First-principles data

crystal	space group	functional	phonon-limited electron MFP at 300 K [nm]	resistivity due to electron-phonon scattering at 300 K [micro-ohm cm]
Ni₈Fe	I4/mmm, tetragonal	phonons alone in PBEsol, with the spins held in order, at 300 K	68.6	1.92
Al₂Co₁₅Y₂	R3̄m, rhombohedral	phonons alone in PBEsol, with the spins held in order, at 300 K	10.1	29.73
Fe₃B₄	Immm, orthorhombic	phonons alone in PBEsol, with the spins held in order, at 300 K	4.2	41.95
Ni₃Co₂Th	Cmmm, orthorhombic	phonons alone in PBEsol, with the spins held in order, at 300 K	7.0	26.71
Co₃FeGe	Cmcm, orthorhombic	phonons alone in PBEsol, with the spins held in order, at 300 K	14.8	9.74
Al₂Co₁₅Ce₂	R3̄m, rhombohedral	phonons alone in PBEsol, with the spins held in order, at 300 K	5.1	66.27
MnB₄	Pnnm, orthorhombic	phonons alone in PBEsol, with the spins held in order, at 300 K	11.6	35.84
YFeCo3B	P6/mmm	phonons alone in PBEsol, with the spins held in order, at 300 K	2.25	141.67
D019 Fe3Sn	P63/mmc	phonons alone in PBEsol, with the spins held in order, at 300 K	7.7	21.07
D019 Fe₃Ge	-	phonons alone in PBEsol, with the spins held in order, at 300 K	8.9	19.37
PdFe₃	Fm3̄m, cubic	phonons alone in PBEsol, with the spins held in order, at 300 K	48.1	4.18
L10-ordered IrMn	-	phonons alone in PBEsol, with the spins held in order, at 300 K	13.6	9.36
Fe₅B₆	Cmmm, orthorhombic	phonons alone in PBEsol, with the spins held in order, at 300 K	3.1	45.76
Co20Al3B6	Fm-3m	phonons alone in PBEsol, with the spins held in order, at 300 K	7.0	68.69
AgPt₄Fe₃	P4/mmm, tetragonal	phonons alone in PBEsol, with the spins held in order, at 300 K	28.9	5.08
rhombohedral Th2Fe7	R-3m	phonons alone in PBEsol, with the spins held in order, at 300 K	2.0	125.13
Ir₂Fe	Immm, orthorhombic	phonons alone in PBEsol, with the spins held in order, at 300 K	4.9	14.26
Pt₃Co₇	C2/m, monoclinic	phonons alone in PBEsol, with the spins held in order, at 300 K	31.0	5.45
Sn₂Fe	I4/mcm, tetragonal	phonons alone in PBEsol, with the spins held in order, at 300 K	19.1	35.13
AlCo₄Fe₃	P4/mmm, tetragonal	phonons alone in PBEsol, with the spins held in order, at 300 K	32.6	4.33
Co₄Fe₅Ge	C2/m, monoclinic	phonons alone in PBEsol, with the spins held in order, at 300 K	25.1	7.36
Ni₈MnMg₃	R3m, rhombohedral	phonons alone in PBEsol, with the spins held in order, at 300 K	6.9	18.97
BaMn2Ge2	I4/mmm	phonons alone in PBEsol, with the spins held in order, at 300 K	5.5	79.02
TiCr₂Te₄	C2/m, monoclinic	phonons alone in PBEsol, with the spins held in order, at 300 K	2.84	101.40